Simulation summary

| compound | symmetry | case | theory | strain perpendicular to the (0001) plane [%] |
|---|---|---|---|---|
| tungsten(IV) sulfide (WS₂) | No. 194 | biaxially strained by -1.2% in the (0001) plane | PBE+D3(BJ) | 0.410 |
| 51R-carborundum | - | biaxially strained by +0.5% in the (0001) plane | r2SCAN meta-GGA | -0.083 |
| Hf₂PtNiSn₂ | No. 160 | biaxially strained by -1.5% in the (0001) plane | DFT (PBEsol) | 1.173 |
| ordered Hf₀.₅Zr₀.₅N | No. 187 | biaxially strained by +3% in the (0001) plane | DFT (PBE) | -1.161 |
| Ru5Pt3 | P-6m2 | +2.4% biaxial strain in the (0001) plane | r2SCAN meta-GGA | -1.958 |
| BiRuO₃ | No. 161 | biaxially strained by -1.6% in the (0001) plane | DFT (PBE) | 3.220 |
| CeB₃C₃ | No. 160 | biaxially strained by +3% in the (0001) plane | DFT (PBEsol) | -3.256 |
| InGaAlP₃ | No. 156 | biaxially strained by +2% in the (0001) plane | DFT (PBEsol) | -1.063 |
| ZrTi₂N₃ | No. 164 | biaxially strained by +1.5% in the (0001) plane | DFT (PBEsol) | -1.169 |
| hexagonal tripotassium antimonide | - | biaxially strained by +1% in the (0001) plane | DFT (PBEsol) | -0.255 |
| CuInC₂O₆ | No. 148 | biaxially strained by +1.5% in the (0001) plane | DFT (PBE) | -1.687 |
| Lu₂Zn₁₇ | No. 166 | biaxially strained by +2.4% in the (0001) plane | DFT (PBEsol) | -1.219 |
| TaW4C5 | P-6m2 | +4.5% biaxial strain in the (0001) plane | DFT (PBEsol) | -1.492 |
| PtNiTe₂ | No. 160 | biaxially strained by +0.75% in the (0001) plane | PBE+D3(BJ) | -0.896 |
| HfTa₂C₃ | No. 164 | biaxially strained by -3.6% in the (0001) plane | DFT (PBE) | 2.567 |
| ordered Na₀.₅Li₀.₅NbO₃ | No. 146 | biaxially strained by +0.5% in the (0001) plane | DFT (PBE) | -0.255 |
| Cd₃S₂Te | No. 156 | biaxially strained by -2% in the (0001) plane | DFT-LDA | 1.814 |
| InAl3O6 | R32 | +2% biaxial strain in the (0001) plane | DFT (PBEsol) | -1.206 |
| SnSi₅Ge₆ | No. 156 | biaxially strained by +1.5% in the (0001) plane | r2SCAN meta-GGA | -0.434 |
| Ti3Pt3Ge2Si | P3m1 | -1% biaxial strain in the (0001) plane | DFT (PBE) | 0.771 |
| Nb4VN5 | P-6m2 | -2% biaxial strain in the (0001) plane | DFT (PBEsol) | 0.785 |
| GeBi₂Sb₂Se₇ | No. 156 | biaxially strained by -0.5% in the (0001) plane | rVV10 | 0.499 |
| ordered Ge₁.₅Si₁.₅N₄ | No. 146 | biaxially strained by -3.6% in the (0001) plane | DFT (PBEsol) | 2.024 |
| GST-124 (GeSb₂Te₄) | No. 166 | biaxially strained by +1.2% in the (0001) plane | DFT (PBEsol) | -1.430 |
| Sc₄In₃N₇ | No. 166 | biaxially strained by -2% in the (0001) plane | DFT (PBE) | 0.987 |
| NbMo₃S₈ | No. 187 | biaxially strained by +1.5% in the (0001) plane | PBE+D3(BJ) | -0.433 |
| hexagonal BaVSe₃ | - | biaxially strained by -1.5% in the (0001) plane | DFT (PBE) | 1.007 |
| TiMoN₂ | No. 174 | biaxially strained by -0.8% in the (0001) plane | r2SCAN meta-GGA | 0.441 |
| 4H-zinc monosulfide | - | biaxially strained by -1.5% in the (0001) plane | r2SCAN meta-GGA | 0.901 |
| Sn2HgSeTe2 | P-3m1 | -1% biaxial strain in the (0001) plane | DFT (PBE) | 1.369 |
| In₂GeGa₂Te₅ | No. 160 | biaxially strained by -1% in the (0001) plane | DFT (PBEsol) | 1.159 |
| Sc₆InN₇ | No. 166 | biaxially strained by +1% in the (0001) plane | DFT (PBEsol) | -0.483 |